Simulation summary

| Compound | Space group | Case | Method | Remark | Result |
|---|---|---|---|---|---|
| wurtzite gallium(III) nitride | P6_3mc | iridium interstitial defect, charge +2, spin 1/2, about Cs symmetry, nucleus: Ga with 4 N at 1.95 to 1.97 Å, 3.64 Å from the atom with the most spin | DD-PBE0 on HSE06 geometries | this charge is never the stable one | ⁶⁹Ga nuclear quadrupole coupling eQV_zz/h -6.93 MHz; atomic spin population (Voronoi partitioning) 0.000 electrons |
| beta-gallium(III) oxide | - | complex of carbon on the oxygen site and iron on the gallium site, charge +1, spin 2, on the Ga site with 6 O at a mean 2.00 Å and the O site with 3 Ga at a mean 1.87 Å, about Cs symmetry, nucleus: Ga with 4 O at 1.83 to 1.86 Å, 3.35 Å from the atom with the most spin, mean of 2 alike | HSE06 | may be spin-contaminated | ⁶⁹Ga nuclear quadrupole coupling eQV_zz/h 16.9 MHz; asymmetry of the EFG tensor 0.43; atomic spin population (Voronoi partitioning) 0.006 electrons; l = 0 projected spin population in the atom's PAW sphere 0.002 electrons; integrated p spin density inside the atomic PAW sphere 0.003 electrons; d-orbital spin population in the atom's PAW sphere 0.002 electrons |